{"compound": "C10H6Cd2O10", "space_group": "C2/c", "method": "r²SCAN+rVV10", "average electron effective mass [m_0]": 3.70}
{"compound": "InGa2Br8", "space_group": "C2/m", "method": "r²SCAN+rVV10", "average electron effective mass [m_0]": 4.20}
{"compound": "Ba2NiMnClF7", "space_group": "P21/m", "method": "r²SCAN+U", "average electron effective mass [m_0]": 17.00}
{"compound": "SrCaZnAs2", "space_group": "Cmc21", "method": "r²SCAN+rVV10", "average electron effective mass [m_0]": 0.33}
{"compound": "KZnPdCl6", "space_group": "C2", "method": "r²SCAN+rVV10", "average electron effective mass [m_0]": 15.00}
{"compound": "SrHf4N6", "space_group": "Cmcm", "method": "r²SCAN", "average electron effective mass [m_0]": 0.69}
{"compound": "Ga2TeS2", "space_group": "Cc", "method": "r²SCAN+rVV10", "average electron effective mass [m_0]": 0.31}
{"compound": "α-selenium(I) bromide", "method": "r²SCAN+rVV10", "average electron effective mass [m_0]": 1.70}
{"compound": "Ra2PbSe3", "space_group": "Immm", "method": "r²SCAN+rVV10", "average electron effective mass [m_0]": 0.27}
{"compound": "tavorite iron(III) sulfate fluoride", "space_group": "P-1", "method": "r²SCAN+U", "average electron effective mass [m_0]": 22.00}
{"compound": "Ba3Mo2O8", "space_group": "C2", "method": "r²SCAN+U", "average electron effective mass [m_0]": 6.70}
{"compound": "CaMgNbO4F", "space_group": "C2/c", "method": "r²SCAN", "average electron effective mass [m_0]": 0.78}
{"compound": "TlLaCu2F8", "space_group": "I422", "method": "r²SCAN", "average electron effective mass [m_0]": 9.40}
{"compound": "C12H9BrClN3O3", "space_group": "Cc", "method": "r²SCAN+rVV10", "average electron effective mass [m_0]": 15.00}
{"compound": "Ba4HgI5", "space_group": "Immm", "method": "r²SCAN+rVV10", "average electron effective mass [m_0]": 1.90}
{"compound": "TlTaH2Cl8", "space_group": "P-1", "method": "r²SCAN+rVV10", "average electron effective mass [m_0]": 2.20}